DFT results

At the r²SCAN level, cleavage along the (011̄2) plane of Al₃Ir (space group P6₃/mmc) (Na₃As-type phase, cut through a 0.89 Å interlayer gap, Ir and Al atoms in the outermost plane of each half) (remark: not checked against measurements) shows a work of cleavage into two relaxed (1×1) surfaces of 2.89 J/m2, an unrelaxed cleavage energy (total for both faces) of 3.61 J/m2, a critical cleavage stress σ_c for rigid separation of 26.2 GPa, an opening δ at σ_max of 0.6 Å and an unrelaxed cleavage energy per broken bond of 0.51 eV.
At the RPBE on rescaled r²SCAN geometries level, cleavage along the (011) plane of SnCu₃ (space group Pmmn) (D0a, b < c < a setting, cleaved between planes 0.61 Å apart, Cu-terminated on both faces) (remark: not checked against measurements) shows a work of cleavage into two relaxed (1×1) surfaces of 1.653 J/m2, an unrelaxed cleavage energy (total for both faces) of 1.973 J/m2 and a σ_max of the rigid traction–separation curve (estimated at the r²SCAN peak position) of 13.0 GPa.